Computed values

We ran r2SCAN meta-GGA on La2Cu4AuSn3 (P-4m2) and found that its total DOS at the Fermi energy calculated with SOC is 0.44 per eV per atom.
We ran r²SCAN+rVV10 on KFeUSe3 (Cmcm, No. 63) and found that its total DOS at the Fermi energy calculated with SOC is 0.32 per eV per atom.
We ran r2SCAN meta-GGA on AuZn2Sn4 (R-3m) and found that its total DOS at the Fermi energy calculated with SOC is 0.29 per eV per atom.
We ran r2SCAN meta-GGA on Sr2MgAu4Al3 (P-4m2, No. 115) and found that its total DOS at the Fermi energy calculated with SOC is 0.53 per eV per atom.